crystal, space group, system, theory, result
Mg2FeH6, No. 225, -, DFT (r2SCAN), centroid of the Mg-projected phonon DOS 231 cm^-1; centroid of the Fe-projected phonon DOS 288 cm^-1; centroid of the H-projected phonon DOS 1147 cm^-1
SrSi7N10, No. 7, hole carriers, HSE06 with spin–orbit coupling, Seebeck coefficient α for a doping density of 1e+18/cm³ at 900 K 766 μV K⁻¹; Seebeck coefficient α for a doping density of 1e+19/cm³ at 900 K 568 μV K⁻¹; Seebeck coefficient α for a doping density of 1e+20/cm³ at 900 K 370 μV K⁻¹; Seebeck coefficient α for a doping density of 1e+21/cm³ at 900 K 177 μV K⁻¹
Ba2UO2(PO4)2, No. 2, -, DFT (r2SCAN), rms displacement of Ba along the a axis at 298 K 0.093 angstrom; root mean square displacement (RMSD) of Ba along the crystallographic b axis at 298 K 0.102 angstrom; Ba c-axis RMS displacement at 298 K 0.116 angstrom; rms displacement of U along the a axis at 298 K 0.082 angstrom; root mean square displacement (RMSD) of U along the crystallographic b axis at 298 K 0.090 angstrom; U c-axis RMS displacement at 298 K 0.089 angstrom
MgFeGe2O6, No. 15, temp. 300 K, r2SCAN+U, lattice thermal conductivity κ_L of an individual 100 nm crystallite along the a axis 5.4 W/m·K; phonon thermal conductivity in the b direction inside one 100 nm grain 4.8 W/m·K; lattice thermal conductivity along the c axis within a single 100 nm grain 7.7 W/m·K